Computed values

slab of orthorhombic Hf0.5Zr0.5O2 between the (001) faces of two tungsten electrodes, model's only W atom bonded to eight W and two Hf in the electrode in a stack by PBEsol on r²SCAN geometries (remark: atoms' shifts narrowly missed their lab check; one small model of the interface) → W 4f initial-state BE shift from the mean line within the electrode -0.25 eV
monoclinic HfO2(010) between W(110) electrodes, model's only W atom bonded to six W and two O in the electrode in a stack by PBEsol on r²SCAN geometries (remark: atoms' shifts narrowly missed their lab check; one small model of the interface) → W 4f initial-state BE shift from the mean line within the electrode 0.63 eV